Simulation summary

[B2GP-PLYP-D3(BJ)//ωB97X-D3(BJ)] gas-phase dissociative electron attachment e⁻ + Ru(Me-amd) → Ru⁻ + Me-amd, Me-amd: N,N'-dimethylacetamidinato (remark: not checked against measurements; a ground state's spin is unsure; an atom's spin-orbit lowering may be too small): thermodynamic threshold energy at 0 K = 2.11 eV
[B2GP-PLYP-D3(BJ)//ωB97X-D3(BJ)] dissociative attachment of a free electron to MoH2Cl2 (gas phase, products MoH2Cl⁻ and Cl) (remark: not checked against measurements): thermodynamic threshold energy at 0 K = 2.13 eV
[B2GP-PLYP-D3(BJ)//ωB97X-D3(BJ)] the gas-phase ion-pair formation e⁻ + InCl2(NSi2H6) → InCl(NSi2H6)⁺ + Cl⁻ + e⁻ (remark: not checked against measurements): thermodynamic threshold energy at 0 K = 7.60 eV
[PBE0-D3(BJ)//ωB97X-D3(BJ)] gas-phase dissociative electron attachment e⁻ + GaMe(NHtBu) → Ga(NHtBu) + CH3⁻ (remark: not checked against measurements): thermodynamic threshold energy at 0 K = 1.23 eV
[CCSD(T)//ωB97X-D3(BJ)] dissociative electron ionisation of an isolated Hf(SH)2 molecule into Hf(SH)⁺, neutral SH and 2 outgoing electrons (remark: not checked against measurements): thermodynamic threshold energy at 0 K = 10.86 eV
[B2GP-PLYP-D3(BJ)//ωB97X-D3(BJ)] dissociative attachment (e + TeH → Te⁻ + H, gas phase) (remark: not checked against measurements): thermodynamic threshold energy at 0 K = 0.81 eV
[B2GP-PLYP-D3(BJ)//ωB97X-D3(BJ)] the gas-phase dissociative ionization e⁻ + Mo(NtBu)(NH2)2 → Mo(NH2)2⁺ + NtBu + 2 e⁻ (remark: not checked against measurements; a ground state's spin is unsure): thermodynamic threshold energy at 0 K = 11.78 eV
[ωB97M-V//ωB97X-D3(BJ)] gas-phase dissociative ionization e⁻ + (SiMe2OMe)2O → (CH3)2SiOSi(CH3)2OCH3 + OCH3⁺ (rearranged) + 2 e⁻, parent molecule: 1,3-dimethoxytetramethyldisiloxane (remark: not checked against measurements): thermodynamic threshold energy at 0 K = 12.44 eV
[ωB97M-V//ωB97X-D3(BJ)] gas-phase dissociative ionization e⁻ + TiCp2 → TiCp⁺ + Cp + 2 e⁻ (remark: not checked against measurements): thermodynamic threshold energy at 0 K = 10.28 eV
[PBE0-D3(BJ)//ωB97X-D3(BJ)] the gas-phase ion-pair formation e⁻ + IrCp(CO)(CNMe) → Ir(CO)(CNMe)⁺ + Cp⁻ + e⁻, CNMe: methyl isocyanide (remark: not checked against measurements; a ground state's spin is unsure): thermodynamic threshold energy at 0 K = 9.58 eV
[PBE0-D3(BJ)//ωB97X-D3(BJ)] electron-impact ion-pair formation from gas-phase CFCl2I giving CFCl2⁺ and I⁻ (remark: not checked against measurements): thermodynamic threshold energy at 0 K = 7.04 eV
[PBE0-D3(BJ)//ωB97X-D3(BJ)] the gas-phase dissociative electron attachment e⁻ + Rh(EtCp)2 → Rh(EtCp)⁻ + EtCp (remark: not checked against measurements): thermodynamic threshold energy at 0 K = 3.14 eV